We ran hybrid DFT (HSE06) on a (111) film of Cs2GeCl6 (about 11 Å thick, with Li for the outermost Cs) and found that its theoretical band gap is 3.30 eV.
When Si-site Al (Al_Si) (site 1 of 5) in PbSi5C6 (P3m1) (1 in 15) is calculated with GFN1-xTB (tight binding), the theoretical widest gap near the Fermi level is 2.100 eV and the theoretical gap between filled and empty levels is 0.000 eV.
We ran DFT (LDA) on a sheet of alpha-TiCl3 (R-3) (1 layer) and found that its net magnetic moment is 0.25 μB/atom.
When the (0001) surface of PtAu2Cu9 (P-3m1) (6.4 Å film) is calculated with EAM (force field), the surface energy is 1.33 J/m2.
We ran MS2 on a (100)-oriented surface of ScNbSi2 (Pmn2_1) (5.5 Å film) and found that its work function is 3.84 eV.
We ran DFT-PBE on the (010) surface of FeB-type LaSi (Pnma) (5.9 Å film) (remark: doubtful: it includes the strain energy of another functional's geometry) and found that its surface energy is 0.88 J/m2.
When HfZr2Ti5N4 (Amm2) is calculated with DFT-PBE (remark: doubtful: it includes the strain energy of another functional's geometry), the energy of mixing from Zr3Ti5N4 and Hf3Ti5N4 in the Amm2 structure is 0.909 meV/atom.
We ran DFT-PBEsol on WSnTe4 (Imma) and found that its volume is 30.8 Å³/atom.
When a (100)-oriented surface of HfSi4C5 (I-4) (3.5 Å film) is calculated with r2SCANh (remark: doubtful: the step to a band edge, which was taken from another method's bands, may not hold here), the electron affinity is 4.32 eV.
We ran PW91 on HfZrTi2Si4 (Pm) and found that its density of states within about 0.4 eV of the Fermi level is 0.372 states/eV per atom.
We ran DFT-PBEsol on a (100)-oriented surface of alpha-LiSiNO (10.4 Å film) and found that its ionization energy is 6.04 eV.
We ran DFT-PBE on a (0001)-oriented surface of Mo2As2O (R-3m) (6.3 Å film) and found that its density of states within about 0.2 eV of the Fermi level is 0.997 states/eV per atom.